| Compound | Symmetry | System | lab value | Method | Remark | Result |
|---|---|---|---|---|---|---|
| fcc Ir | Fm-3m | - | resistivity = 5.3 μΩ cm (293 K) | r2SCAN | - | phonon-limited resistivity at 300 K 4.7 μΩ cm |
| calcite (CaCO₃) | - | at 20 GPa | - | LDA | doubtful | mean electron effective mass 1.55 m_e |